With AMSET without the carriers' screening of phonons (r²SCAN's bands fitted to HSE06's, with spin-orbit coupling), we obtain for chalcopyrite ZnSnP₂ an AMSET thermopower at n = 10¹⁹ cm⁻³ and T = 300 K of -108 μV/K, a polar optical phonon scattering rate of electrons in the pure crystal at room temperature of 4.7 per ps, a relative contribution of polar optical phonons to electron scattering in the pure crystal at room temperature of 93 % and an electron conductivity σn at room temperature (10¹⁹ electrons/cm³, AMSET) of 894 S/cm.
With AMSET (r²SCAN's bands fitted to HSE06's, without spin-orbit coupling), we obtain for Mg₂ZnO₃ [P3̄m1] (temperature: 300, bands: hse06, carriers: electrons, doping: 19) an AMSET thermopower at n = 10¹⁹ cm⁻³ and T = 300 K of -128 μV/K, a (S²σ)_max (n-type, T = 300 K, AMSET) of 3.4 μW/(cm K²), an n-type PF_max at room temperature (AMSET, best axis) of 3.4 μW/(cm K²), an n-type power factor anisotropy at room temperature (AMSET, best-axis peak over worst-axis value at the same doping) of 1.0 and a maximum n-type thermoelectric figure of merit at room temperature for an assumed κL of 0.10.